Simulation summary

Calculations on a vacancy of O next to a vacancy of Si in α-quartz SiO2 in P3221 (in its lowest form at each charge) with HSE06 (remark: depends on the cell's size; the supercell may bias an open shell's anisotropy; a charge isn't stable at this strain; not checked against measurements) yield a Fermi level above E_V at which the stable charge state changes between -1 and -2, with -2% biaxial strain in the (001) plane of 3.635 eV. Calculations on an O atom (bonded to 2 In and 1 Ga; 2.74 Å from the defect) at an O vacancy with one H 3.5 Å away (charge -1; as H on metal; the missing O was bonded to 1 In, 1 Ga and 1 Zn; the metals nearest to the vacant site are Zn at 1.7 Å, In at 1.9 Å, In at 2.4 Å, Zn at 3.3 Å and In at 3.4 Å) in amorphous phase of In-Ga-Zn-O with 2:1:2 cation stoichiometry with LAK on r2SCAN geometries (remark: such values missed their lab check; a learned potential made the glass; it may ionize in a larger cell; metals trap two of the electrons, and in HSE06 such forms are almost never as stable as charge +1) yield an oxygen-17 quadrupolar coupling C_Q of 4.75 MHz. With G0W0@ωB97X-D3(BJ)//ωB97X-D3(BJ), we obtain for gaseous TiI2 (name: titanium diiodide) (remark: not checked against measurements) an electron binding energy of occupied level 1, numbered downward from the highest with degenerate levels taken together of 8.6 eV, an electron binding energy of occupied level 2, numbered downward from the highest with degenerate levels taken together of 9.7 eV, an electron binding energy of occupied level 3, numbered downward from the highest with degenerate levels taken together of 10.0 eV, an electron binding energy of occupied level 4, numbered downward from the highest with degenerate levels taken together of 10.2 eV, an electron binding energy of occupied level 5, numbered downward from the highest with degenerate levels taken together of 10.4 eV and an electron binding energy of occupied level 6, numbered downward from the highest with degenerate levels taken together of 11.5 eV. Calculations on the reaction NiCp(NO)(g) + 4 Al(CH3)3(g) → NiAl3(s) + AlCp(g) + HCN(g) + CO(g) + 5/2 H2(g) + 10 CH3(g) with CCSD(T) with measured sublimation enthalpies and rev-vdW-DF2's formation energy of the solid yield an enthalpy of reaction at 298 K of 16.44 eV. Calculations on a gain peak (mostly the symmetric C-H stretch of CH2 bonded to C and Zn) in the infrared difference spectrum (after less before, reacting groups only, field normal to the surface, 20 cm-1 line width) of the step O-H* + ZnEt2 → O-ZnEt* + C2H6 on a-InGaZnO4 (6.9 OH/nm²) (computational cell 1.2 nm² in area) with r2SCAN+rVV10 (remark: such values missed their lab check in r2SCAN+rVV10; one small patch, and a learned potential made the glass; noisy force constants; the product may have lower forms) yield a ν̃_harm of 3020 cm-1. With r2SCAN on HSE06 geometries, we obtain for a Si monovacancy neighboring a S-for-C substitution in 4H-SiC (4H polytype, charge -1, spin 1/2, on the hexagonal site of C and the quasi-cubic site of Si, about C1 symmetry, nucleus: Si with 4 C at 1.84 to 1.89 Å, 1.84 Å from the atom with the most spin) (remark: the isotropic part lacks core polarization) a ²⁹Si a_iso of 33.4 MHz and a silicon-29 dipolar hyperfine coupling constant (A∥ − A_iso)/2 of 0.77 MHz. Calculations on a Zn atom (bonded to 4 O; 2.79 Å from the defect) at interstitial H (charge -1; as H on metal; nearest metals In at 1.9 Å, In at 2.0 Å, Zn at 2.5 Å, Zn at 2.8 Å and In at 3.0 Å) in amorphous In-Zn-O with In:Zn = 2:1 with r²SCAN (remark: not checked against measurements; a learned potential made the glass; usually not the lowest form at this charge; without the cell's charged background, about 0.2 eV higher per unit of positive charge; with the core hole its sign may differ) yield an initial-state chemical shift of the Zn 1s binding energy from its mean in the defect-free film of 0.21 eV and an initial-state Zn 1s core-level binding energy shift relative to the same atom in the defect-free structure of 0.23 eV. With HSE06-D3(BJ)//r2SCAN+rVV10, we obtain for the etch step (*Si)SiF3 → *SiF + SiF2(g) (SiF2 leaving; once the site has reacted with 2 HF) on Si(110) surface with each topmost Si atom bonded to one H atom (simulation box with 1.25 nm² in-plane area) (remark: its k-points omit Γ, so the gap may be too wide; may include the relief of strain in an etched pit) a computed electronic band gap of the thin slab model at the end of the step, including surface states, with any evolved gas removed of 2.53 eV, a highest occupied orbital energy ε_HOMO of the slab relative to E_vac (post-step, any volatile product removed) of -5.64 eV and a vacuum-referenced energy of the slab's lowest unoccupied state after reaction and desorption of any volatile product of -3.11 eV. With r²SCAN, we obtain for a N interstitial neighboring an Al-for-Ga substitution in GaN (charge +2, C1 symmetry, local vibrational mode: the 2nd highest of 8) a normalized kinetic energy distribution (KED) weight in the mode for a neighboring N atom 1.84 Å away from the defect's Al of 0.38, a proportion of the vibrational mode's kinetic energy localised on the aluminum of the defect of 0.25, a normalized kinetic energy distribution (KED) weight in the mode for a neighboring N atom 1.85 Å away from the defect's Al of 0.18, a normalized kinetic energy distribution (KED) weight in the mode for a neighboring N atom 1.86 Å away from the defect's Al of 0.02 and an angle of the mode eigenvector to the crystallographic c axis at the defect's aluminum atom of 87 °. With r2SCAN+rVV10, we obtain for the reaction Hf-O + NH3 → Hf-NH2 + H-O of one molecule with one Hf-O bond in HfAl2O5 in non-crystalline form (one bond selected for low E_product, r = 1.96 Å, θ(Hf–O–Hf) = 139°, nearest neighbors of attacked Hf: 6 O, of leaving O: 2 Hf) (remark: a learned potential made the glass; other bonds change too; leaves out any barrier to the bond's final parting) a change in zero-point energy from the isolated gas molecule and empty glass to the transition state of 0.03 eV. With PBEsol at r2SCAN's lattice, we obtain for H in an interstitial position neighboring H in an interstitial position in hexagonal La2O3 (charge 0, C2h symmetry, local vibrational mode: the highest of 4, mainly a stretch of H-H) a ν_harm of 3906 cm-1. Calculations on the aqueous cleavage of the Si-O bond of SiF3-OSi(OH)3 (a cluster model of SiO2) by HF2⁻ (4 further explicit waters, etchant at 1 mol/L, associative path) with ωB97M-V/C-PCM//B3LYP-D4 (remark: this method missed its lab check) yield a free energy of activation ΔG_act (25 °C, max. rise from reactants or any prior minimum) of 25.1 kJ mol⁻¹ and a per-bond log10 TST rate (rate in s⁻¹) for 1 M etchant at T = 25 °C of 8.4.